First-principles data

At the rev-vdW-DF2 level, MoF6 adsorbed on (112)-oriented, Si-terminated tetragonal MoSi2 after prior adsorption of 4.8 I atoms/nm² (lateral cell area: 1.24 nm²) (remark: the surface itself rearranges; the layer rearranges into a higher form than its reference, and a lower one may exist; a ligand has nearly left the adsorbed molecule) shows a nearest-neighbour F_ads–Si_surf distance of 1.69 angstrom and a maximum Mo-F bond length within the adsorbate of 2.37 angstrom.